First-principles data

| Compound | Space group | Theory | Result |
|---|---|---|---|
| Mg3Ru2RhSn3 | P-62m | r2SCAN | mean atomic volume 17 Å3/atom |
| Ga₂IrBa | Cmcm | r2SCAN | Fermi-level density of states g(E_F) in the presence of SOC 0.48 per eV per atom |
| MnVO₅P | P1̄ | r2SCAN+U | net magnetization 0.0 Bohr magnetons per atom |
| SnIn₃ | Immm | r2SCAN | formation enthalpy 0.1 eV/atom |